DFT results

With optB88-vdW, we obtain for SrCa2TeSe2 (Cm, No. 8) (remark: doubtful: it includes the strain energy of another functional's geometry) a formation enthalpy of -2.00 eV per atom.

With PBEsol+D3(BJ), we obtain for AgHgPS4 (Pc, No. 7) (remark: doubtful: it includes the strain energy of another functional's geometry) a formation enthalpy of -0.29 eV per atom.

Calculations on Sc2In3AlN6 (Cmmm, No. 65) with SCAN (remark: doubtful: it includes the strain energy of another functional's geometry) yield a formation enthalpy of -0.83 eV per atom.

With PET-MAD-S 1.6 (machine-learned potential), we obtain for Ba5RaAs3I3 (Cm, No. 8) a formation enthalpy of -1.82 eV per atom.

With vdW-DF-cx, we obtain for H2Cd2O3 (P-3m1, No. 164) a formation enthalpy of -1.14 eV per atom.

Calculations on ordered Ga2.5Al0.5NP2 (P3m1, No. 156) with PET-OMat-S (machine-learned potential) yield a formation enthalpy of -0.28 eV per atom.

In the lab, HfB (phase not stated) shows a formation enthalpy of -47 kcal/mol (298 K). With revTPSS, we obtain for HfB (Cmcm, No. 63) (remark: doubtful: it includes the strain energy of another functional's geometry) a formation enthalpy of -0.82 eV per atom.

With SevenNet-0 (machine-learned potential), we obtain for CdGe2O5 (C2/c, No. 15) a formation enthalpy of -1.55 eV per atom.

Calculations on Ba2BO3Br (P-3m1, No. 164) with MACE-MPA-0 (machine-learned potential) yield a formation enthalpy of -2.85 eV per atom.

With PET-OMAD-S (machine-learned potential), we obtain for ordered LaW2Si0.5Ge1.5C (I4mm, No. 107) a formation enthalpy of -0.35 eV per atom.

With PBEsol, we obtain for Sc3GaC (P63/mmc) a formation enthalpy of -0.60 eV per atom.

Calculations on YSnN2 (R-3m, No. 166) with MS-PBEl yield a formation enthalpy of -0.37 eV per atom.

Calculations on YZrSn4 (F-43m, No. 216) with AM05 yield a formation enthalpy of -0.04 eV per atom.

With r²SCAN+SOC, we obtain for Ga2AlAsBi2 (P3m1, No. 156) (remark: doubtful: it includes the strain energy of another functional's geometry) a formation enthalpy of -0.09 eV per atom.

With SevenNet-l3i5 (machine-learned potential), we obtain for Cd3Zn2Se3STe (Cm) a formation enthalpy of -0.61 eV per atom.

Calculations on SrPdO3 (Cmcm, No. 63) with PBEsol yield a formation enthalpy of -1.52 eV per atom.

Calculations on NbV2Al3 (C2/m, No. 12) with PBEsol yield a formation enthalpy of -0.24 eV per atom.

With PET-OMat-S (machine-learned potential), we obtain for ScIn2N3 (Imm2) a formation enthalpy of -0.52 eV per atom.

Calculations on LaInGe (P3m1) with HSE06 (remark: doubtful: it includes the strain energy of another functional's geometry) yield a formation enthalpy of -0.72 eV per atom.

Calculations on ordered MgSe0.5Te0.5 (R3m, No. 160) with PET-MAD-S 1.6+D3(BJ) (machine-learned potential) yield a formation enthalpy of -1.24 eV per atom.

With r²SCAN+D3(BJ), we obtain for ordered TlGaSe1.5Te0.5 (R3m, No. 160) a formation enthalpy of -0.37 eV per atom.

With r2SCAN, we obtain for Ca2ReNi2 (C2/m, No. 12) a formation enthalpy of 0.14 eV per atom.

With r²SCAN+SOC, we obtain for Ta2ZrSi2C5 (P3m1, No. 156) a formation enthalpy of -0.11 eV per atom.

With PET-OMat-S (machine-learned potential), we obtain for CsAuSe3 (C2/c, No. 15) a formation enthalpy of -0.51 eV per atom.

Calculations on AlVO4 (C2/m, No. 12) with MS1 yield a formation enthalpy of -2.73 eV per atom.

With r2SCAN, we obtain for SrPbTe2 (R-3m, No. 166) a formation enthalpy of -1.25 eV per atom.

With r2SCAN, we obtain for HfGa2Al3 (P-4m2, No. 115) a formation enthalpy of -0.23 eV per atom.

Calculations on CaTiIr2Ge (I-4m2, No. 119) with HSE06 yield a formation enthalpy of -0.75 eV per atom.

Calculations on RhCu2In (P4/mmm) with LDA yield a formation enthalpy of -0.16 eV per atom.

With r²SCAN+rVV10, we obtain for Pd9AlIn2 (Immm, No. 71) a formation enthalpy of -0.55 eV per atom.

Measurements on YAlO3 (perovskite, Pnma) find a formation enthalpy of -1813.4 kJ/mol (298 K). Calculations on YAlO3 (P2_1/m, No. 11) with optB88-vdW yield a formation enthalpy of -3.70 eV per atom.

Calculations on K2AcYSe4 (P2/m) with PBEsol yield a formation enthalpy of -1.76 eV per atom.